formula & space group & system & method & remark & mean electron mass [m_e] \\
\hline
2H-tungsten diselenide & #194 & - & DFT-PBEsol & - & 0.44 \\
ordered Al0.5Ga0.5N & #156 & (1,1) superlattice & GLLB-SC & - & 0.24 \\
KLiTa2O6 & #146 & - & DFT-PBE & doubtful: the result may have an error that comes from the set-up or the analysis & 0.72 \\
InGaSeS & #6 & (1,1) superlattice & DFT-PBE & - & 0.31 \\
Cd3STe2 & #44 & - & DFT-PBEsol & - & 0.06 \\
ordered AlAs0.5P0.5 & #160 & (1,1) superlattice & LDA (VWN) & - & 0.32 \\
KLiTaNbO6 & #146 & (1,1) superlattice & DFT-PBEsol & doubtful: the result may have an error that comes from the set-up or the analysis & 0.84 \\
tetragonal BaO2 & I4/mmm & - & PBE+D3 & - & 0.56 \\